Simulation summary

Task: estimate the r²SCAN result for a Ga atom (with a share of the trapped electrons; neighbours O at 1.89, 1.90 and 1.94 Å; nearest metal Ga at 2.49 Å; 1.51 Å from the defect) at an O vacancy (charge 0; the missing O was bonded to 3 Ga; nearest metals Ga at 1.5 Å, Ga at 1.5 Å, Ga at 2.4 Å, Ga at 2.9 Å and Ga at 3.3 Å) in amorphous Ga-Zn-O with Ga:Zn = 5:1 (remark: not checked against measurements; a learned potential made the glass; with the core hole its sign may differ).
Answer: initial-state gallium 1s core-electron binding energy minus its mean value in the film without defects -0.34 eV and ΔE_B(Ga 1s, initial state) with respect to the same site in the defect-free cell -0.18 eV

Task: estimate the r²SCAN result for a Ga atom (bonded to 4 O; 2.50 Å from the defect) at an O vacancy (charge +2; the missing O was bonded to 3 Ga; nearest metals Ga at 2.0 Å, Ga at 2.5 Å, Ga at 3.1 Å, Ga at 3.5 Å and Ga at 3.5 Å) in amorphous Ga-Zn-O with Ga:Zn = 2:1 (remark: not checked against measurements; a learned potential made the glass; without the cell's charged background, about 0.2 eV higher per unit of positive charge; with the core hole its sign may differ).
Answer: initial-state gallium 1s core-electron binding energy minus its mean value in the film without defects -0.05 eV and ΔE_B(Ga 1s, initial state) with respect to the same site in the defect-free cell -0.12 eV

Task: estimate the r²SCAN result for a Ga atom (bonded to 4 O; 3.30 Å from the defect) at an O vacancy (charge 0; the missing O was bonded to 1 In and 2 Ga; nearest metals Ga at 1.3 Å, Ga at 1.8 Å, In at 2.4 Å, Ga at 3.3 Å and Ga at 3.6 Å) in amorphous In-Ga oxide (In:Ga = 1:5) (remark: not checked against measurements; a learned potential made the glass; with the core hole its sign may differ).
Answer: initial-state gallium 1s core-electron binding energy minus its mean value in the film without defects -0.62 eV and ΔE_B(Ga 1s, initial state) with respect to the same site in the defect-free cell 0.11 eV

Task: estimate the r²SCAN result for a Ga atom (bonded to 5 O; 3.22 Å from the defect) at interstitial H (charge -1; as a hydroxyl; nearest metals Ga at 2.5 Å, In at 2.7 Å, Ga at 2.9 Å, In at 2.9 Å and Ga at 3.1 Å) in amorphous InGaZnO_x (In/Ga/Zn molar ratio 2/3/1) (remark: not checked against measurements; a learned potential made the glass; metals trap two of the electrons, and in HSE06 such forms are almost never as stable as charge +1; without the cell's charged background, about 0.2 eV higher per unit of positive charge; with the core hole its sign may differ).
Answer: initial-state gallium 1s core-electron binding energy minus its mean value in the film without defects 0.03 eV and ΔE_B(Ga 1s, initial state) with respect to the same site in the defect-free cell 0.00 eV

Q: What does r²SCAN give for a Ga atom (bonded to 5 O; 3.20 Å from the defect) at an O vacancy holding one H (charge +1; as H on metal; the missing O was bonded to 1 In, 1 Ga and 2 Zn; nearest metals Ga at 1.9 Å, Zn at 2.3 Å, In at 2.5 Å, Zn at 2.6 Å and Ga at 3.2 Å) in amorphous InGaZnO_x (In/Ga/Zn molar ratio 3/2/1) (remark: not checked against measurements; a learned potential made the glass; includes a lasting rearrangement of the glass; without the cell's charged background, about 0.2 eV higher per unit of positive charge; with the core hole its sign may differ)?
A: The initial-state gallium 1s core-electron binding energy minus its mean value in the film without defects is 0.10 eV and the ΔE_B(Ga 1s, initial state) with respect to the same site in the defect-free cell is 0.20 eV.

Q: What does r²SCAN give for a Ga atom (with a share of the trapped electrons; neighbours O at 1.84, 1.91 and 2.02 Å; nearest metal Ga at 2.43 Å; 2.09 Å from the defect) at an O vacancy holding one H (charge -1; as H on metal; the missing O was bonded to 2 Ga and 1 Zn; nearest metals Ga at 1.4 Å, Ga at 2.1 Å, Zn at 2.6 Å, Ga at 2.9 Å and Ga at 3.1 Å) in amorphous InGaZnO_x (In/Ga/Zn molar ratio 1/2/1) (remark: not checked against measurements; a learned potential made the glass; it may ionize in a larger cell; metals trap two of the electrons, and in HSE06 such forms are almost never as stable as charge +1; without the cell's charged background, about 0.2 eV higher per unit of positive charge; with the core hole its sign may differ)?
A: The initial-state gallium 1s core-electron binding energy minus its mean value in the film without defects is -0.22 eV and the ΔE_B(Ga 1s, initial state) with respect to the same site in the defect-free cell is -0.22 eV.

Task: estimate the r²SCAN result for a Ga atom (neighbours O at 1.83, 1.86 and 1.87 Å; H at 1.63 Å; nearest metal Ga at 3.09 Å; 1.63 Å from the defect) at interstitial H (charge -1; as H on metal; nearest metals Ga at 1.6 Å, Ga at 1.8 Å, Ga at 3.3 Å, Ga at 3.3 Å and Ga at 3.4 Å) in a-Ga₂O₃ (remark: not checked against measurements; a learned potential made the glass; usually not the lowest form at this charge; without the cell's charged background, about 0.2 eV higher per unit of positive charge; with the core hole its sign may differ).
Answer: initial-state gallium 1s core-electron binding energy minus its mean value in the film without defects 0.21 eV and ΔE_B(Ga 1s, initial state) with respect to the same site in the defect-free cell 0.24 eV

Task: estimate the r²SCAN result for a Ga atom (neighbours O at 1.84, 1.84, 1.85 and 1.86 Å; nearest metal Zn at 3.02 Å; 2.39 Å from the defect) at interstitial H (charge +1; as a hydroxyl; nearest metals Ga at 2.4 Å, Zn at 2.5 Å, Ga at 3.1 Å, Ga at 3.2 Å and Ga at 3.3 Å) in amorphous InGaZnO_x (In/Ga/Zn molar ratio 1/4/1) (remark: not checked against measurements; a learned potential made the glass; includes a lasting rearrangement of the glass; without the cell's charged background, about 0.2 eV higher per unit of positive charge; with the core hole its sign may differ).
Answer: initial-state gallium 1s core-electron binding energy minus its mean value in the film without defects 0.41 eV and ΔE_B(Ga 1s, initial state) with respect to the same site in the defect-free cell 0.46 eV

Task: estimate the r²SCAN result for a Ga atom (bonded to 4 O; 3.84 Å from the defect) at an O vacancy holding one H (charge -1; as H on metal; the missing O was bonded to 1 In and 2 Ga; nearest metals Ga at 1.8 Å, In at 2.1 Å, Ga at 2.4 Å, In at 3.0 Å and Ga at 3.6 Å) in amorphous In-Ga-O with In:Ga = 1:2 (remark: not checked against measurements; a learned potential made the glass; it may ionize in a larger cell; metals trap two of the electrons, and in HSE06 such forms are almost never as stable as charge +1; without the cell's charged background, about 0.2 eV higher per unit of positive charge; with the core hole its sign may differ).
Answer: initial-state gallium 1s core-electron binding energy minus its mean value in the film without defects -0.14 eV and ΔE_B(Ga 1s, initial state) with respect to the same site in the defect-free cell -0.03 eV